DFT results

| formula | symmetry | system | theory | remark | result | lab value |
|---|---|---|---|---|---|---|
| orthorhombic AlHfNb | Imma | - | DFT (PBEsol) | - | bulk modulus 131 GPa | - |
| TiVSi | P4/nmm | -2% uniaxial strain along [100] | AM05 | - | volume 14.1 Å³/atom | - |
| tetragonal Ru2TbB2 | I4/mmm | [110] axis strained uniaxially by -1% | DFT (r2SCAN) | without LO-TO splitting | highest zone-center phonon frequency 583 cm-1 | - |
| Rb4AuBr3 | Cmmm | on the lattice of Cs4AuBr3 | DD-PBE0 | - | calculated band gap 5.10 eV | - |
| Ca2CuAl7 | P4mm | - | PET-OMAD-S (machine-learned potential) | - | volume 19.6 Å³/atom | - |
| trigonal CuCo2Nb3 | P-3m1 | under uniaxial strain of +2% in the [11-20] direction, other dimensions fixed | DFT (r2SCAN) | - | density of states within about 0.2 eV of the Fermi level 0.837 states/eV per atom; energy relative to the unstrained cell 5.180 meV/atom; uniaxial stress, positive in tension 5.600 GPa | - |
| GaV2C MAX phase | - | +3% (0001) biaxial strain, out-of-plane dimension fixed | hybrid DFT (HSE06) | without LO-TO splitting | highest zone-center phonon frequency 668 cm-1 | - |
| ScCu4Ga | F-43m | - | DFT (r2SCAN) | - | formation energy -0.29 eV/atom | - |
| rhombohedral HfMgN2 | R-3m | under 5 GPa | SCAN0 | - | volume 10.7 Å³/atom | - |
| orthorhombic cadmium oxide | Pnma | lattice fixed to that of HgO | optB86b-vdW+U | - | calculated band gap 0.00 eV | unstrained CdO (Fm-3m): optical gap = 2.3 eV (direct) |
| zinc-blende aluminum phosphide | F-43m | under biaxial strain of +3% in the (111) plane | WC | - | energy relative to the unstrained cell 20.46 meV/atom; mean in-plane stress, positive in tension 5.102 GPa | - |
| tetragonal TiSiC2 | P-4m2 | - | PET-OMAD-S (machine-learned potential) | - | formation energy -0.05 eV/atom | - |
| orthorhombic Pt5Hf | Cmmm | - | hybrid DFT (HSE06) | - | density of states within about 0.2 eV of the Fermi level 0.534 states/eV per atom | - |
| tetragonal ordered Rb3Au2Br0.5Cl0.5 | I4/mmm | - | MACE-MPA-0 (machine-learned potential) | - | lowest optical phonon at the zone centre (negative if imaginary) 10.17 cm⁻¹ | - |
| Cs2PdF6 | P-3m1 | at 10 GPa | DFT (r2SCAN) | - | lowest optical phonon at the zone centre (negative if imaginary) 94.18 cm⁻¹; mean electronic relative permittivity 3.016; long-wavelength refractive index (mean over directions) 1.737; birefringence (extraordinary less ordinary index) -0.023 | - |
| cubic lithium thioantimonate | P-43m | under biaxial strain of +1% in the (001) plane | SCAN+rVV10 | - | energy relative to the unstrained cell 0.467 meV/atom; mean in-plane stress, positive in tension 0.269 GPa | - |